Calculated properties

| Compound | Space group | Theory | Remark | Result | lab value |
|---|---|---|---|---|---|
| yavapaiite (KFe(SO4)2) | - | r²SCAN | - | largest site-resolved magnetic moment 3.95 Bohr magnetons; spontaneous magnetization 0.00 T; energy of the lowest non-ferromagnetic order relative to the ferromagnetic state -15 meV per magnetic atom | - |
| MnRhSb | P4/nmm | r²SCAN | the magnetic order is undecided | largest site-resolved magnetic moment 4.12 Bohr magnetons; spontaneous magnetization 0.00 T; magnitude of the spin polarisation P at the Fermi energy 0.0 %; energy of the lowest non-ferromagnetic order relative to the ferromagnetic state -1 meV per magnetic atom | MnRhSb (C1_b half-Heusler, F-43m): saturation moment per atom = 1.21 μB |